First-principles data

ordered Hf0.5Zr0.5O2 (Pc, #7), pair made of a strontium-on-hafnium substitution and the hydrogen interstitial (Sr_Hf–H_i), polar orthorhombic phase, Hf and Zr in alternate (001) planes, charge 0, spin 1/2, about C1 symmetry, nucleus: Sr with 8 O at 2.30 to 3.03 Å and 1 H at 2.81 Å, part of the defect, 2.32 Å from the atom with the most spin by r²SCAN on HSE06 geometries (remark: this charge is never the stable one) => CQ(⁸⁷Sr) -49.1 MHz, spin density integrated over the atom's Voronoi cell 0.022 electrons
monoclinic O2Zr, pair made of a strontium-on-zirconium substitution and a tantalum-on-zirconium substitution (SrZr–TaZr), charge 0, spin 1/2, about C1 symmetry, nucleus: Sr with 7 O at 2.33 to 2.47 Å, part of the defect, 2.38 Å from the atom with the most spin by HSE06 (remark: this charge is never the stable one; the sign means little, as η is near 1) => CQ(⁸⁷Sr) 64.5 MHz, quadrupole asymmetry parameter 0.99
HfO2 (Pca21, #29), pair made of a strontium-on-hafnium substitution and a tantalum-on-hafnium substitution (SrHf–TaHf), charge 0, spin 1/2, about C1 symmetry, nucleus: Sr with 8 O at 2.31 to 3.05 Å, part of the defect, 2.32 Å from the atom with the most spin by PBEsol on HSE06 geometries (remark: this charge is never the stable one; the electron may be partly the host's own; the sign means little, as η is near 1) => CQ(⁸⁷Sr) -37.8 MHz
tetragonal O3SrTi (I4/mcm, #140), silver-on-titanium substitution (AgTi), charge -2, spin 1/2, about Ci symmetry, nucleus: Sr with 12 O at 2.54 to 3.13 Å, 3.41 Å from the atom with the most spin, mean of 4 alike by DD-PBE0 on HSE06 geometries (remark: some of the distortion may be the host's own) => CQ(⁸⁷Sr) -17.9 MHz, spin density integrated over the atom's Voronoi cell -0.001 electrons